Simulation summary

1. Y10Ir3Pd27 (I4/m), interstitial C: DFT-r2SCAN binding energy of one added C atom 1.04 eV, volume that one added C atom takes up 6.3 Å³, change of the cell's net moment with one C atom added 3.08 μB
2. Ni9Be2Ge2As2 (Fmm2, #42), C interstitial (C_i): DFT-r2SCAN binding energy of one added C atom -2.75 eV, volume that one added C atom takes up 11.6 Å³, change of the cell's net moment with one C atom added 0.00 μB
3. MgNi4Sb2 (I4/mcm, #140), C interstitial (C_i): DFT-r2SCAN binding energy of one added C atom -1.28 eV, volume that one added C atom takes up 7.1 Å³, change of the cell's net moment with one C atom added 0.00 μB
4. D022 TaPd3, C interstitial (C_i): DFT-r2SCAN binding energy of one added C atom -1.28 eV, volume that one added C atom takes up 9.0 Å³, change of the cell's net moment with one C atom added 0.00 μB
5. G-phase Zr6Ni16Ge7, C interstitial (C_i): DFT-r2SCAN binding energy of one added C atom 1.45 eV, volume that one added C atom takes up 0.7 Å³, change of the cell's net moment with one C atom added 0.00 μB
6. NpNi4As2 (P4_2/mnm, #136), C interstitial (C_i): DFT-r2SCAN binding energy of one added C atom -1.08 eV, volume that one added C atom takes up 12.5 Å³, change of the cell's net moment with one C atom added 0.35 μB
7. Ni4Ga3Ge (Im-3m, #229), C interstitial (C_i): DFT-r2SCAN binding energy of one added C atom -2.77 eV, volume that one added C atom takes up 12.5 Å³, change of the cell's net moment with one C atom added 0.00 μB
8. Ni4Ge3As (Pm, #6), C interstitial (C_i): DFT-PBEsol binding energy of one added C atom -3.03 eV, volume that one added C atom takes up 10.5 Å³, change of the cell's net moment with one C atom added 0.00 μB